{"formula": "Ta4W2Mo3", "sg": "P-3m1", "case": "(11-20) surface", "xc": "r²SCAN", "remark": "on (11−20), O next to Mo and Ta, H to Mo, Ta and W", "final-state energy for H₂O dissociation onto adjacent sites (r2SCAN) [eV]": -2.73}
{"formula": "(010)-oriented VMnB₃ surface", "sg": "Cmcm", "xc": "r²SCAN", "remark": "on (010), next to Mn", "final-state energy for H₂O dissociation onto adjacent sites (r2SCAN) [eV]": -0.67}
{"formula": "WC-type CrC", "sg": "P-6m2", "case": "(11-21) surface", "xc": "r²SCAN", "remark": "on (11−21), O next to Cr, H to C", "final-state energy for H₂O dissociation onto adjacent sites (r2SCAN) [eV]": -1.17}
{"formula": "Sc2Co3Ru", "sg": "P63/mmc", "case": "(0001) surface", "xc": "r²SCAN", "remark": "on (0001), next to Ru and Sc", "final-state energy for H₂O dissociation onto adjacent sites (r2SCAN) [eV]": -2.66}
{"formula": "(01-12)-oriented Ti₈C₅ surface", "sg": "R-3m", "xc": "r²SCAN", "remark": "on the Ti2C side of (01−12), next to Ti", "final-state energy for H₂O dissociation onto adjacent sites (r2SCAN) [eV]": -3.49}
{"formula": "(100)-oriented ZrTa₃C₄ surface", "sg": "I4/mmm", "xc": "r²SCAN", "remark": "on (100), O next to Zr, H to C", "final-state energy for H₂O dissociation onto adjacent sites (r2SCAN) [eV]": -0.80}
{"formula": "(131)-oriented Ti₄Ta₂C₅ surface", "sg": "C2/m", "xc": "r²SCAN", "remark": "on (131), O next to Ta and Ti, H to C", "final-state energy for H₂O dissociation onto adjacent sites (r2SCAN) [eV]": -1.43}
{"formula": "(131)-oriented Mn₂Ir surface", "sg": "Cmcm", "xc": "r²SCAN", "remark": "on (131), O next to Mn, H to Ir", "final-state energy for H₂O dissociation onto adjacent sites (r2SCAN) [eV]": -1.79}
{"formula": "Nb2Co3Ge", "sg": "P63/mmc", "case": "(11-22) surface", "xc": "r²SCAN", "remark": "on (11−22), next to Co and Nb", "final-state energy for H₂O dissociation onto adjacent sites (r2SCAN) [eV]": -2.41}
{"formula": "(001)-oriented C54 TiGe₂ surface", "sg": "Fddd", "xc": "r²SCAN", "remark": "on (001), O next to Ti, H to Ge", "final-state energy for H₂O dissociation onto adjacent sites (r2SCAN) [eV]": -1.12}
{"formula": "(101)-oriented Ca₂Au₃Ga₅ surface", "sg": "Ibam", "xc": "r²SCAN", "remark": "on (101), O next to Ca, H to Au and Ga", "final-state energy for H₂O dissociation onto adjacent sites (r2SCAN) [eV]": -0.14}
{"formula": "(10-12)-oriented Y₂NpRu₃ surface", "sg": "P6₃/mmc", "xc": "r²SCAN", "remark": "on (10−12), O next to Np and Y, H to Ru and Y", "final-state energy for H₂O dissociation onto adjacent sites (r2SCAN) [eV]": -3.18}
{"formula": "(0001)-oriented Li₅Cu₂Si₂ surface", "sg": "P-3m1", "xc": "r²SCAN", "remark": "on (0001), O next to Li, H to Cu and Si", "final-state energy for H₂O dissociation onto adjacent sites (r2SCAN) [eV]": -0.78}
{"formula": "(001)-oriented Cs₃In₂Bi₂ surface", "sg": "Immm", "xc": "r²SCAN", "remark": "on (001), O next to Cs, H to Bi", "final-state energy for H₂O dissociation onto adjacent sites (r2SCAN) [eV]": 0.36}
{"formula": "(2-30)-oriented Hf₁₁N₁₂ surface", "sg": "P-1", "xc": "r²SCAN", "remark": "on (2−30), O next to Hf, H to N", "final-state energy for H₂O dissociation onto adjacent sites (r2SCAN) [eV]": -1.63}
{"formula": "Au₃Zn (R2)", "case": "(201) slab", "xc": "r²SCAN", "remark": "on (201), O next to Au and Zn, H to Au", "final-state energy for H₂O dissociation onto adjacent sites (r2SCAN) [eV]": 0.44}